DFT results

| Formula | Case | Method | Remark | ⁷¹Ga QCC (C_Q) [MHz] |
|---|---|---|---|---|
| amorphous Ga-Zn oxide (Ga:Zn = 1:1) | Ga atom (bonded to 4 O; 3.78 Å from the defect) at an O vacancy with one H 2.8 Å away (charge -1; as H on metal; the missing O was bonded to 2 Ga and 1 Zn; the metals nearest to the vacant site are Ga at 1.5 Å, Zn at 1.9 Å, Ga at 2.1 Å, Zn at 3.3 Å and Ga at 3.4 Å) | LAK on r2SCAN geometries | such values missed their lab check; a learned potential made the glass; metals trap two of the electrons | 12.8 |